CHCCHCHCC dissociation into CHCCH and CHCC on the Si-terminated (011) surface of PtSi (lattice axes b < a < c) by harmonic transition-state theory on RPBE//rev-vdW-DF2 => lg(k_fwd/s⁻¹) at 200 °C -13.9, lg(k_fwd/s⁻¹) at 300 °C -9.1, lg(k_fwd/s⁻¹) at 400 °C -5.8, base-10 logarithm of the per-site reverse rate constant in s⁻¹ at 300 °C and unit coverages -2.2
amorphous In-Ga oxide (In:Ga = 2:1), In atom (bonded to 5 O; 2.90 Å from the defect) at interstitial H (charge +1; as a hydroxyl; nearest metals Ga at 2.5 Å, Ga at 2.6 Å, In at 2.7 Å, In at 2.8 Å and In at 2.9 Å) by HSE06 on r²SCAN geometries (remark: such values missed their lab check, which had only other elements; a learned potential made the glass) => C_Q(¹¹⁵In) 281 MHz
bare W(110) slab, reaction Mo(NMe2)4 → Mo(NMe2)3* + NMe2* (Mo(NMe2)4 = tetrakis(dimethylamido)molybdenum) at a full inhibitor layer of aniline (bound by aniline → C6H6N* + ½ H2; 2.0 per nm²), 1.48 nm² periodic slab model by rev-vdW-DF2//r²SCAN+rVV10 (remark: not checked against measurements; its electronic state is in doubt) => saddle-point energy relative to the isolated reactants 1.29 eV, activation energy Ea referenced to the adsorbed state 2.12 eV, ΔETS, inhibited minus uninhibited surface, each at its best site 5.53 eV
diamond cubic Si, iron at an interstitial site, charge +1, spin 3/2, about C3v symmetry, nucleus: Si with 4 Si at 2.36 to 2.42 Å and 1 Fe at 2.70 Å, 2.7 Å from the atom with the most spin, mean of 3 alike by r²SCAN on HSE06 geometries (remark: the isotropic part lacks core polarization) => A_iso(²⁹Si) -6.37 MHz, axial component b of the ²⁹Si hyperfine tensor (A∥ = a + 2b) -1.31 MHz